First-principles data

(100) Ca4ScZn5 surface [P4/mmm], terminated by 2 Zn (out of 5 Zn) over Ca4Sc
functional: r²SCAN
electron work function: 3.69 eV

K2Mg2AsP [P4mm], small hole polaron
functional: r2SCAN+rVV10
remark: no self-trapped carrier was found
polaron self-trapping energy: 0.00 eV

(10-1) ZnNi9O10 surface [P-1], terminated by 2 O (out of Ni2O2) over 2 Ni (out of Ni2O2), Ni2O2 and ZnNiO2, from the bulk band edges
functional: HSE
ionization potential (IP): 7.72 eV

GdBiO3 [Cm], (010) surface, ending in Gd over 2 O
functional: r²SCAN
surface formation energy: 0.89 J m-2

3R-tantalum(IV) selenide, V_Se migration, ion charge: -2, path: the easiest that leads in all three directions
functional: r2SCAN+rVV10 on a learned potential's paths
3D migration barrier: 3.11 eV

K2CuP4O12 [Cc], (010) surface, ending in 2 O over 2 P
functional: r²SCAN
Δz of surface O (positive away from the slab center): 0.00 Å

Bi2Se2S [R3m]
functional: r2SCAN+rVV10
E_exf per unit area: 18.2 meV Å⁻²
energy cost per atom of exfoliating a layer: 53 meV per atom
vacuum level shift ΔE_vac across the layer: 0.35 eV

Rb2S3 [Cmc21], (010) surface, ending in S over 2 S, from the bulk band edges
functional: r2SCAN+rVV10
ionization potential (IP): 4.73 eV

CuSnF6 [P-1]
functional: r²SCAN
Cu–F nearest-neighbor distance: 1.93 Å
Sn–F nearest-neighbor distance: 1.94 Å

ordered Mg0.5Zn0.5Se [Pna2_1], interstitial hydrogen atom (H_i), at the defect's most favorable μ limit
functional: r2SCAN+rVV10 with HSE06 band edges
defect formation energy ΔHD,q (q = +1, EF = EV): 0.50 eV
defect formation energy ΔHD,q (q = 0, EF = EV): 2.77 eV
defect formation energy ΔHD,q (q = -1, EF = EV): 3.90 eV

(001) Tl4Nb2S11 surface [P-1], terminated by S over Tl, from the bulk band edges
functional: HSE
E_vac − E_CBM: 3.51 eV

(100) C14H20CoCuN4O12 surface [P-1], terminated by O over H and HO, from the bulk band edges
functional: r2SCAN+rVV10
E_vac − E_CBM: 4.04 eV